Simulation summary

Formula; Space group; Case; Method; Remark; Result
(101) surface of α-cristobalite SiO2 bearing 2.4 trimethylsiloxy and 2.4 OH groups per square nanometer; -; Zr atom (bonded to 4 Cl, and to O of the surface) of intact adsorbed ZrCl4, 0.61 nm⁻² coverage; HSE06 ΔSCF on r²SCAN+rVV10 geometries; "not checked against measurements; one of several forms of this termination; less sure for a transition metal in a compound"; Zr 3d5/2 chemical shift referenced to the zirconium atom bonded to 4 Cl in the free ZrCl4 molecule -1.46 eV
amorphous In-Ga-Zn-O (In:Ga:Zn = 10:1:1); -; "O atom (neighbours Ga at 1.81 Å (which has 4 O), In at 2.18 Å (7 O), In at 2.21 Å (6 O), In at 2.63 Å (5 O); 2.59 Å from the defect) at interstitial H (charge -1; as H on metal; nearest metals In at 1.9 Å, In at 2.0 Å, Ga at 2.8 Å, Ga at 3.0 Å and In at 3.1 Å)"; r²SCAN ΔSCF; "not checked against measurements; a learned potential made the glass; usually not the lowest form at this charge; without the cell's charged background, about 0.2 eV higher per unit of positive charge"; oxygen 1s core-level binding energy minus its mean value in the film without defects 0.11 eV
gas-phase dissociative electron attachment e⁻ + SbH2(SMe) → SbH(SMe) + H⁻; -; -; r²SCAN-D4//ωB97X-D3(BJ); not checked against measurements; thermodynamic threshold (T = 0 K) 1.88 eV
interstitial O at the asymmetric 64° grain boundary (8 -9 1 12)/(3 2 -5 -18) in hcp Ru; -; site ranked 1 of 159 from the most stable by a learned potential, 0.8 solute atoms per nm²; r²SCAN; -; "min. O-Ru interatomic distance, d_min 1.96 angstrom; Bader charge of the O solute -0.96 e; volume of the O solute's Voronoi cell 11.7 Å3"
gas-phase dissociative electron attachment e⁻ + RuEt(CO)2 → RuEt(CO)⁻ + CO; -; -; PBE0-D3(BJ)//ωB97X-D3(BJ); "not checked against measurements; a ground state's spin is unsure"; thermodynamic threshold (T = 0 K) 1.25 eV
amorphous In-Ga-Zn-O (In:Ga:Zn = 1:2:1); -; "In atom (neighbours O at 2.16, 2.29, 2.32, 2.39 and 2.52 Å; nearest metal Ga at 3.06 Å; 2.62 Å from the defect) with the most spin in its sphere at an O vacancy (charge +1; the missing O was bonded to 1 In, 1 Ga and 1 Zn; nearest metals Ga at 1.9 Å, Zn at 2.0 Å, In at 2.6 Å, In at 3.1 Å and Ga at 3.4 Å)"; r²SCAN; "not checked against measurements; a learned potential made the glass; this method's Ga and In couplings were 30 to 70% too small in two measured radicals; the isotropic part lacks core polarization; this form is never the stable one in HSE06"; "¹¹⁵In Fermi contact hyperfine coupling 6941 MHz; principal ¹¹⁵In hyperfine coupling constant of least magnitude 6877 MHz; ¹¹⁵In HFCC (intermediate-magnitude principal component) 6878 MHz; principal hyperfine parameter A_ii of ¹¹⁵In (largest in magnitude) 7067 MHz"
wurtzite GaN; P63mc; Ta on Ga's site, charge +2, no free-carrier scattering, 1e20 defects/cm³; PBEsol (partly with r²SCAN force constants) + T-matrix and Boltzmann transport; "the same calculation in r2SCAN missed its lab check on dopants that give free carriers; from a small supercell, whose images affect the defect strongly"; "average mass-only phonon-defect scattering rate at 1 THz 0.14 ns⁻¹; average mass-only phonon-defect scattering rate at 1.5 THz 0.90 ns⁻¹; average mass-only phonon-defect scattering rate at 2 THz 4.1 ns⁻¹; average mass-only phonon-defect scattering rate at 3 THz 81 ns⁻¹; average mass-only phonon-defect scattering rate at 4 THz 65 ns⁻¹; average mass-only phonon-defect scattering rate at 6 THz 30 ns⁻¹"
gas-phase dissociation Zr(MeCp)2(OMe)⁻ → Zr(MeCp)2⁻ + OCH3; -; -; ωB97M-V//ωB97X-D3(BJ); "not checked against measurements; more diffuse functions might bind the anion more"; energy of dissociation at 0 K 4.63 eV